Computed values

Within PBE, a Sb-on-Si substitution (SbSi) in orthorhombic palladium monosilicide (1 out of 16) is found to have a DOS near EF (about ±0.4 eV) of 0.291 states/eV per atom.

Within PBEsol, a neutral Ga-on-P antisite (GaP) in AlGaPN (Pmm2) (32-atom supercell, elemental reference states) is found to have a formation energy E_f of 2.31 eV.